{"formula": "LaAgSe2", "sg": "#10", "xc": "PET-OMat-S (machine-learned potential)", "formation energy [eV per atom]": -1.3}
{"formula": "LiZrRhSn", "sg": "#216", "case": "(001) biaxial strain, ε = -2.25%", "xc": "PBEsol", "calculated smallest direct gap [eV]": 1.636}
{"formula": "BaSr2Bi2", "sg": "#164", "xc": "PBEsol", "bulk modulus [GPa]": 26}
{"formula": "trimagnesium dinitride", "sg": "#194", "case": "(0001) biaxial strain, ε = +2%", "xc": "PBEsol", "volume [Å³ per atom]": 13}